- gaseous TiMeF⁻, doublet, anion of: fluoro(methyl)titanium: B2GP-PLYP-D3(BJ)//ωB97X-D3(BJ) (remark: spin-contaminated) electronic energy of the quartet relative to the doublet 0.23 eV
- gaseous Zr(NEtMe), name: (ethylmethylamido)zirconium: ωB97M-V//ωB97X-D3(BJ) (remark: a ground state's spin is unsure) electronic energy of the quartet relative to the doublet 0.31 eV